Computed values

1. Ba2 Br2 S1 (space group R3̄m): GW (G₀W₀@HSE06) theoretical smallest direct gap 5.574 eV
2. As2 Ga4 In3 P5 (space group R3m), +3% biaxial strain in the (0001) plane, other dimensions held: PBEsol (remark: doubtful: the gap is so narrow that the bands may be crossed or inverted) theoretical smallest direct gap 0.027 eV
3. ordered Sr₀.₅Ca₀.₅Y₂O₄ (space group F4̄3m), -2.4% biaxial strain in the (001) plane, other dimensions held: r²SCAN theoretical smallest direct gap 4.939 eV
4. Au1 Cs2 H5 (space group I4mm), -2% biaxial strain in the (001) plane: MS2 theoretical smallest direct gap 1.586 eV
5. tin(II) bromide (SnBr₂) (space group Pnma), -3% uniaxial strain along [001]: GW (G₀W₀@r2SCAN) theoretical smallest direct gap 3.621 eV; vs lab value: unstrained SnBr2 (Pnma): band gap 3.4 eV
6. ordered Hf₀.₂₅Zr₀.₅Ti₀.₂₅O₂ (space group I4/mmm): evGW0@r2SCAN theoretical smallest direct gap 3.536 eV, median energy of the optical transitions 9.537 eV
7. F3 Xe1 (space group P2₁/c): rVV10 theoretical smallest direct gap 2.672 eV
8. Bi1 Ga1 Nb2 Rh2 (space group I4̄2d): PBEsol theoretical smallest direct gap 0.443 eV
9. As3 Ga5 In1 P3 (space group Pmm2): SCAN theoretical smallest direct gap 1.175 eV
10. InAlO3 (space group R3c), -1% biaxial strain in the (0001) plane: DD-r2SCANH theoretical smallest direct gap 5.501 eV
11. ordered Mg₀.₅Zn₀.₅S₀.₅Se₀.₅ (space group Pm): N12 theoretical smallest direct gap 2.189 eV
12. krypton (Kr) (space group Fm3̄m), at 4.5 GPa: r2SCAN+D3(BJ) theoretical smallest direct gap 8.448 eV; vs lab value: Kr (solid, Fm-3m) at ambient pressure: band gap 11.7 eV